First-principles data

compound  space group  system  method  mean outward shift of the defect site's first shell of neighbours [Å]  largest shift of a host atom [Å]
K2Te5  C2/m  neutral vacancy on the potassium sublattice, 28 atoms/cell  r2SCAN  0.013  0.325